the Y₄RhNi (001) surface (C2/c) (7.6 Å thick) was studied in DFT-PBEsol, where its electronic density of states near the Fermi level (within about 0.2 eV) equals 1.144 states/eV per atom.
Within rVV10, a sheet of NbFeS5 (P21/m) (1 layer) is found to have an electronic density of states near the Fermi level (within about 0.2 eV) of 0.440 states/eV per atom, a degree of spin polarisation around E_F of -60.29 % and a highest spin moment of any atom of 1.433 μB.
Within DFT-PBEsol, the (110) surface of NpTe (Pm-3m) (7.8 Å film) is found to have an electronic density of states near the Fermi level (within about 0.2 eV) of 3.733 states/eV per atom, a degree of spin polarisation around E_F of 93.29 % and a highest spin moment of any atom of 4.216 μB.
Within DFT-PBEsol, CaCuZnAl (R3m) is found to have an electronic density of states near the Fermi level (within about 0.2 eV) of 0.418 states/eV per atom, an average v_F of 6.782 10⁵ m/s, an isotropic shear modulus μ (Hill approximation) of 34.99 GPa, a VRH Young's modulus of 87.19 GPa, a C11 of 152.5 GPa and a C12 of 45.33 GPa.
The (11-20) surface of BaZn2Al (R3m) (4.3 Å film) was studied in rMS-RPBEl (remark: doubtful), where its electronic density of states near the Fermi level (within about 0.2 eV) equals 0.801 states/eV per atom.
The (11-20) surface of Sc4ZnC2Bi (P-6m2) (8.4 Å film) was studied in DFT-PBEsol, where its electronic density of states near the Fermi level (within about 0.2 eV) equals 0.640 states/eV per atom.
TiSbTe (Immm) was studied in r²SCAN+SOC, where its electronic density of states near the Fermi level (within about 0.2 eV) equals 0.173 states/eV per atom.
Within TM, BaMgAu₂Zn (I4̄m2) is found to have an electronic density of states near the Fermi level (within about 0.2 eV) of 0.426 states/eV per atom.
A (001) film of IrRh2 (about 11 Å thick, with Cu for the outermost Ir) was studied in DFT (LDA), where its electronic density of states near the Fermi level (within about 0.2 eV) equals 1.373 states/eV per atom.
the YRuSn₂ (001) surface (Cmcm) (3.7 Å thick) was studied in MS0, where its electronic density of states near the Fermi level (within about 0.2 eV) equals 1.093 states/eV per atom.
The (100) surface of Co2PdSi2 (P4/mbm) (13.2 Å film) was studied in DFT-HSE06 (remark: doubtful: the cells may be in different spin or electronic states, so their differences needn't come from the stated change), where its electronic density of states near the Fermi level (within about 0.2 eV) equals 0.421 states/eV per atom.
Mg₃Y₃RhPd₂ (P6̄2m) was studied in DFT-r2SCAN, where its electronic density of states near the Fermi level (within about 0.2 eV) equals 0.686 states/eV per atom.
Within vdW-DF-C09, the (11-20) surface of V4AuSiC2 (P-6m2) (5.8 Å film) is found to have an electronic density of states near the Fermi level (within about 0.2 eV) of 0.907 states/eV per atom.
Within DFT-HSE06, the (001) surface of TiNb4C4 (I4/m) (6.7 Å film) (remark: doubtful) is found to have an electronic density of states near the Fermi level (within about 0.2 eV) of 0.274 states/eV per atom.
Ag₅Al₄ (I4/mmm) was studied in PBEsol+D3(BJ), where its electronic density of states near the Fermi level (within about 0.2 eV) equals 0.343 states/eV per atom.
Within MS-PBEl, Pd3Ag4 (Immm) is found to have an electronic density of states near the Fermi level (within about 0.2 eV) of 0.368 states/eV per atom.
The (101) surface of Rh3Si (I4/mcm) (10.8 Å film) was studied in MS1, where its electronic density of states near the Fermi level (within about 0.2 eV) equals 0.835 states/eV per atom.
A free-standing 2D crystal of ZrSnS₂Te₂ (Pm) (5 monolayers) was studied in HSEsol, where its electronic density of states near the Fermi level (within about 0.2 eV) equals 0.203 states/eV per atom.
the MoPt₂SiGe₂ (010) surface (Pmc2₁) (9.3 Å thick) was studied in DFT-r2SCAN, where its electronic density of states near the Fermi level (within about 0.2 eV) equals 0.474 states/eV per atom.
A (100)-oriented film of Sc₂Te (~8 Å thick) was studied in vdW-DF3-opt1, where its electronic density of states near the Fermi level (within about 0.2 eV) equals 1.351 states/eV per atom.
Within DFT-r2SCAN, a free-standing 2D crystal of MnSnSe₄ (C2/m) (number of layers: 1) (remark: doubtful: the average over energy may be far from the value at the Fermi level itself, and can even change the other way) is found to have an electronic density of states near the Fermi level (within about 0.2 eV) of 0.128 states/eV per atom and a degree of spin polarisation around E_F of 24.12 %.
the Nb₅Ir₄Rh (101) surface (P4/mmm) (8.4 Å thick) was studied in DFT-r2SCAN, where its electronic density of states near the Fermi level (within about 0.2 eV) equals 0.786 states/eV per atom.
the Nb₅WMo₄ (101) surface (P4/mmm) (6.3 Å thick) was studied in DFT-PBEsol (remark: doubtful), where its electronic density of states near the Fermi level (within about 0.2 eV) equals 1.010 states/eV per atom.
Within DFT-HSE06, the Pd₈Cu₃ (001) surface (C2/m) (9.4 Å thick) is found to have an electronic density of states near the Fermi level (within about 0.2 eV) of 0.692 states/eV per atom.